formula & case & theory & remark & nuclear quadrupole coupling constant C_Q of ¹⁷O [MHz] & quadrupolar asymmetry \\
\hline
a-InGaZnO4 & O atom (bonded to 2 In and 1 Ga; to 2 In and 2 Ga without the defect; 3.30 Å from the defect) at an O vacancy holding one H (charge -1; as H on metal; the missing O was bonded to 1 Ga and 3 Zn; nearest metals Zn at 1.8 Å, Zn at 1.9 Å, Zn at 2.0 Å, Ga at 3.0 Å and In at 3.3 Å) & r2SCAN & such values missed their lab check; a learned potential made the glass; it may ionize in a larger cell; metals trap two of the electrons, and in HSE06 such forms are almost never as stable as charge +1 & 4.38 & 0.78 \\